First-principles data

WMo in C2/m, (100) surface, 13.3 Å film by GGA-PBEsol => surface energy per unit area 3.33 J/m^2
AlB2-type VB2 in P6/mmm, (11-20) surface, 9.0 Å film by LDA => theoretical VBM–CBM gap 0.00 eV; vs observed: bulk VB2 (P6/mmm): band gap = 0 eV (a metal, no gap)
beta-brass (CuZn), (110) surface, thickness t = 8.4 Å by r²SCAN+D3(BJ) (remark: doubtful: it includes the strain energy of another functional's geometry) => surface energy per unit area 1.76 J/m^2
CuPt-ordered InAlP2 in R3m, neutral In vacancy, 28-atom cell by GGA-PBE (remark: doubtful: the moment doesn't fit the electron count, so bands are partly filled on this k-mesh) => net μ<sub>spin</sub> per cell 1.193 μB, largest atomic spin magnetic moment 0.286 μB